Simulation summary

Within GFN1-xTB (tight binding), ordered Sn0.25Si0.75 in Cmcm is found to have a cell volume per atom of 24.2 Å³ per atom.

Within LDA+U, TiHfY2O7 in Cm (-2% biaxial strain parallel to (010)) is found to have a harmonic average of the effective mass of holes over crystal directions of 1.422 m_0.

Within GGA-PBE, CuAu-ordered InGaSb2 in P-4m2 (+5.4% shear strain between [110] and [001]) (remark: without LO-TO splitting) is found to have a highest phonon wavenumber at q = 0 (without LO–TO splitting) of 198 1/cm.

PtAs2 in Pa-3 was studied in GGA-PBEsol, where its D_calc equals 10.71 g/cm3, its average nearest-neighbor distance ⟨dNN⟩ equals 2.448 angstrom, its lattice constant a equals 5.980 angstrom and its mean As-site bond distance (CN = 4) equals 2.477 angstrom. Experimentally, it has a density of 10.6 g/cm³ (sperrylite, printed as specific gravity) and a = 5.95 Å (C2 (pyrite type), diffraction).

β-Si3N4 in P63/m (+3.6% axial strain along [1-100] at fixed cross-section) was studied in GGA-PBE (remark: doubtful), where its electron effective mass equals 0.70 m_0. As measured, Si3N4 (amorphous) has an electron mass of 0.5 m_e (film, approximate value).

Al2GaScP4 in P4/mmm was studied in PBE+D2, where its near-Fermi-level density of states (DOS, window half-width ≈ 0.2 eV) equals 0.286 states/eV per atom.

Within LDA (VWN), SnGeBi2Te5 in R3m (remark: doubtful: the gap is so narrow that the bands may be inverted) is found to have a harmonic average of the effective mass of holes over crystal directions of 0.285 m_0.

Within HSE06+D3(BJ), LiSbTe2 in R-3m is found to have a calculated energy gap of 1.02 eV.

NiCoFeMn in Amm2 was studied in GGA-PBEsol, where its net spin moment equals 2.12 Bohr magnetons per atom. Experiment gives NiCoFeMn (fcc, Fm-3m) a saturation moment per atom of 0.19 μB (as-cast, not at 0 K).

ordered Sc0.6In0.2Al0.2N in Imm2 (+0.75% biaxial strain parallel to (001)) was studied in GGA-PBE, where its cell volume per atom equals 11.4 Å³ per atom.

ordered Hf0.5Zr0.5GeO4 in I-4 was studied in r²SCAN (remark: doubtful: it includes the strain energy of another functional's geometry), where its ΔHf equals -2.86 eV/atom.

Within SevenNet-0 (machine-learned potential), CuNi2 in I4/mmm is found to have a ΔHf of 0.42 eV/atom.